Computed values

tetragonal KTeOF₃ (space group No. 86) / r²SCAN / mn* parallel to the (001) plane 1.3 m_e / effective mass of electrons along the crystallographic c axis 1.3 m_e
MgGa (space group I41/a) / r²SCAN / Vzz(Mg) -0.62 ×10²¹ V/m² / Mg-site field-gradient asymmetry parameter 0.49 / magnitude of the Mg quadrupole coupling constant 3.00 MHz / highest nuclear quadrupole resonance frequency of magnesium 0.862 MHz / Vzz(Ga) -3.69 ×10²¹ V/m² / Ga-site field-gradient asymmetry parameter 0.95
SrIr (space group R-3m) / r2SCAN+rVV10 / mean net atomic charge of Sr from Bader analysis 1.02 e / mean net atomic charge of Ir from Bader analysis -1.02 e
ZnCr2Se4 (space group Fd-3m) / r²SCAN / B/G 2.08 / longitudinal sound velocity 4.83 km s⁻¹ / transverse speed of sound 2.61 km s⁻¹ / vm 2.92 km s⁻¹ / Debye temperature θD 315 K / minimal lattice thermal conductivity (k_min) 0.74 W/mK
tetragonal lanthanum copper oxytelluride (LaCuOTe) (space group No. 129) / r2SCAN shifted to the HSE06 gap / refractive index at 589 nm (E ⊥ c) 3.03 / refractive index along the c axis at 589 nm 2.90
Y2MgIrO6 (space group P21/c) / r²SCAN / shortest Ir–O bond length 1.99 Å / shortest Mg–O bond length 2.03 Å / shortest Y–O bond length 2.25 Å
orthorhombic Rb₃PdO₂ (space group No. 58) / r2SCAN+rVV10 / shortest Pd–O bond length 1.94 Å / shortest Rb–O bond length 2.71 Å
ScV2O6 (space group Cm) / r2SCAN+U / pressure derivative of the band gap -22.3 meV/GPa / calculated dE_g/d ln V 2.99 eV / calculated direct-gap volume deformation potential aV 2.99 eV / d ln μ/d ln V of the magnetic moment μ 0.20 / inverse volume compressibility 134 GPa
hexagonal MoTeSe (space group No. 186) / r2SCAN+rVV10 / mn* parallel to the (001) plane 0.60 m_e / effective mass of electrons along the crystallographic c axis 0.57 m_e
Mg14ZnSn (space group Amm2) / r²SCAN / interband part of Im ε(ω) at a photon energy of 0.5 eV 184 / interband part of Im ε(ω) at a photon energy of 0.75 eV 124 / interband part of Im ε(ω) at a photon energy of 1 eV 75 / interband part of Im ε(ω) at a photon energy of 1.25 eV 47 / interband part of Im ε(ω) at a photon energy of 1.5 eV 28 / interband part of Im ε(ω) at a photon energy of 2 eV 13
tetragonal Sc₅SnBi₄ (space group No. 87) / r2SCAN+rVV10 / mean net atomic charge of Sc from Bader analysis 1.53 e / mean net atomic charge of Sn from Bader analysis -1.65 e / mean net atomic charge of Bi from Bader analysis -1.50 e
rhombohedral PaSc₃Ru₃ (space group No. 160) / r²SCAN / mean interband ε″ (800–2500 nm) 36
trigonal WMo₂Te₆ (space group No. 156) / r2SCAN+rVV10 shifted to the HSE06 gap / refractive index at 589 nm (E ⊥ c) 4.99 / refractive index along the c axis at 589 nm 3.79
tetragonal Co₄Rh₅ (space group No. 139) / r²SCAN / mean net atomic charge of Co from Bader analysis 0.29 e / mean net atomic charge of Rh from Bader analysis -0.23 e
rhombohedral SrBi₂TiO₆ (space group No. 146) / r2SCAN+SOC / r2SCAN gap with SOC 2.61 eV
Ba3MgZn (space group Cmcm) / r²SCAN / unscreened plasma energy of the conduction electrons 2.89 eV / lowest of the three principal unscreened plasma energies 1.95 eV / ħω of the lowest plasmon 7.65 eV / −ε1/ε2 at 633 nm 0.38 / total solar absorptance of an opaque surface 42 % / visible light transmittance of a 10 nm film 41 %
Sc4SiBr6 (space group Pbam) / HSE / calculated Eg 0.0 eV
monoclinic Y₆C₂O₃N (space group No. 12) / r²SCAN / elastic constant C11 300 GPa / elastic constant C12 77.0 GPa / elastic constant C13 77.6 GPa / elastic constant C22 300 GPa / elastic constant C23 78.0 GPa / elastic constant C33 271 GPa
cubic Ni₂₁In₂P₆ (space group No. 225) / r²SCAN / average QTAIM atomic volume of Ni 11.0 Å³ / average QTAIM atomic volume of In 15.8 Å³ / average QTAIM atomic volume of P 11.8 Å³
monoclinic Y₄PtPSe₂ (space group No. 10) / r²SCAN / unscreened plasma energy of the conduction electrons 2.76 eV / lowest of the three principal unscreened plasma energies 2.29 eV / ħω of the lowest plasmon 15.67 eV / total solar absorptance of an opaque surface 60 % / visible light transmittance of a 10 nm film 65 % / width of the photon-energy range with hyperbolic dispersion 0.00 eV
triclinic C₅H₁₆Cl₂O₉P₂Zn (space group No. 2) / HSE / calculated min. direct gap 6.30 eV / calculated Eg (with SOC) 6.26 eV
KYVCl6 (space group P-31c) / r2SCAN+U+rVV10 / net spin moment 0.3 Bohr magnetons per atom
KNi(CO3)2 (space group R-3) / r2SCAN+U / net spin moment 0.1 Bohr magnetons per atom
orthorhombic CaIr₂Al₄ (space group No. 62) / r²SCAN / worst-axis ρ0λ 27.3 ×10⁻¹⁶ Ω m²